First-principles data

Mo in the Σ = 5 (210) symmetric tilt boundary of fcc Rh, tilt axis [001], boundary loaded with 1.24 solute atoms per nm² / RPBE (remark: the same calculation in r2SCAN missed its lab check) / E_seg at the most stable site (reference: most stable site in bulk Rh, negative = bound): -0.04 eV